First-principles data

Calculations on the reaction Si-H + H2S → Si-SH + H2 of one molecule with one Si-H bond in a-Si:H with C_H = 10 at.% (simulation cell: H12Si108) (typical single bond, r = 1.5 Å, attacked Si (1 H, 3 Si), leaving H (1 Si)) with r²SCAN+rVV10 (remark: a learned potential made the glass; other bonds change too; some cells of the glass have a lower form) yield a ZPE(pre-reaction complex) − ZPE(free molecule) − ZPE(empty glass) of 0.07 eV. With r²SCAN+rVV10, we obtain for the reaction Ta-O + CH3OH → Ta-OCH3 + H-O of one molecule with one Ta-O bond in vitreous Ta2O5 (single typical site: bond length 2.03 Å, Ta under attack with 6 O neighbors, departing O with 3 Ta neighbors and angles to the bond of 130° and 135°) (remark: a learned potential made the glass; other bonds change too) a ZPE(pre-reaction complex) − ZPE(free molecule) − ZPE(empty glass) of 0.16 eV. With r²SCAN+rVV10, we obtain for the reaction Si-N + HCl → Si-Cl + H-N of one molecule with one Si-N bond in vitreous Si4O5N2 (single site selected for low ETS, d(Si–N) = 1.75 Å, attacked Si bonded to 2 O + 2 N, leaving N to 3 Si, ∠Si–N–Si = 115° and 129° from this bond) (remark: a learned potential made the glass) a ZPE(pre-reaction complex) − ZPE(free molecule) − ZPE(empty glass) of 0.05 eV. Calculations on the reaction Si-OH + HBr → Si-Br + H2O of one molecule with one Si-OH bond in amorphous Si36O75H6 cell representing SiO2 with one OH per six silicon atoms (reaction at Si in 4-fold O coordination, cleaving a representative 1.61 Å bond to O that links 1 H and 1 Si at an angle of 121°) with r²SCAN+rVV10 (remark: the glass is a bond-switching model; includes a lasting rearrangement of the glass) yield a ZPE(pre-reaction complex) − ZPE(free molecule) − ZPE(empty glass) of 0.03 eV and a reaction zero-point correction ΔZPE (vs. free gas and empty glass, by-product outgassed) of 0.04 eV.